## monoclinic Sr3In8Sn3 (space group C2/m), neutral Sn-site vacancy (10-fold site), 28-atom cell
HSE06 results
density of states within about 0.4 eV of the Fermi level: 0.347 states/eV per atom

## monoclinic Y4RuIr (space group C2/c), neutral Ru-site vacancy, 24-atom cell
BEEF-vdW results
density of states within about 0.4 eV of the Fermi level: 0.949 states/eV per atom

## auricupride (AuCu3), Pt replacing Au, 1 in 8
r2SCAN+rVV10 results
density of states within about 0.4 eV of the Fermi level: 0.264 states/eV per atom

## hexagonal LaPt6Ga4 (space group P-6m2)
MS-PBEl results
density of states within about 0.4 eV of the Fermi level: 0.407 states/eV per atom

## tetragonal Mn2B (space group I4/mcm), C replacing B, 1 in 8
LDA results
density of states within about 0.4 eV of the Fermi level: 1.033 states/eV per atom

## trigonal Sr2YS3 (space group P-3m1), neutral S-site vacancy (next to 6 Sr), 24-atom cell
r2SCAN results
density of states within about 0.4 eV of the Fermi level: 0.288 states/eV per atom

## monoclinic Mo2ReS5Te (space group Cm), Sb replacing Te, 1 in 4
rev-vdW-DF2 results
density of states within about 0.4 eV of the Fermi level: 0.287 states/eV per atom

## hexagonal Mg2Ga (space group P-62m), Pb replacing Mg (13-fold site), 1 in 18
AM05 results
remark: doubtful
density of states within about 0.4 eV of the Fermi level: 0.354 states/eV per atom

## RhSn2 (space group I4/mcm), Pd substituting for Rh, 1 in 8
N12 results
density of states within about 0.4 eV of the Fermi level: 0.382 states/eV per atom

## tetragonal Pd2CuSn (space group P4/mmm)
SOGGA11 results
density of states within about 0.4 eV of the Fermi level: 0.419 states/eV per atom

## orthorhombic Ag13In3 (space group Amm2), neutral In-on-Ag antisite (site 4 of 7), 32-atom cell
PBEsol results
density of states within about 0.4 eV of the Fermi level: 0.271 states/eV per atom

## NiB (space group Cmcm), In substituting for Ni, 1 in 12
HSE06 results
density of states within about 0.4 eV of the Fermi level: 0.235 states/eV per atom